1. Ca2ZnGa7 (P-4m2): r2SCAN interband imaginary permittivity ε″ at 3 eV 21, interband imaginary permittivity ε″ at 5 eV 5.7